First-principles data

hexagonal URh₃Be₂ [P6/mmm] / PBE / energy of formation -0.52 eV/atom
NaEuAu2 [Cmcm] / PBE / energy of formation -0.56 eV/atom
Mn6Co11Ga15 [R-3m] / r²SCAN / energy of formation -0.12 eV/atom
RbCuSb2Te4 [Cmcm] / r²SCAN / energy of formation -0.33 eV/atom
pyroxene NaGe₂VO₆ / r²SCAN / energy of formation -2.10 eV/atom
orthorhombic ZnGaAsTe [Pmm2] / r2SCAN+rVV10 / energy of formation -0.45 eV/atom
cubic KPdF₃ [Fd3̄m] / r²SCAN / energy of formation -2.01 eV/atom
orthorhombic Ba₂BN₂H [Cmcm] / r2SCANh / energy of formation -1.04 eV/atom
trigonal Sn₈Si₁₇O₃₂S₁₈ [P3̄m1] / r2SCAN+rVV10 / energy of formation -2.10 eV/atom
monoclinic Fe₃W₃O₈ [C2] / r2SCAN+U / energy of formation -1.58 eV/atom
KNb(BO3)2 [R-3] / r²SCAN / energy of formation -2.68 eV/atom
SrMg3Pt3Sn2 [Cmcm] / PBE / energy of formation -0.62 eV/atom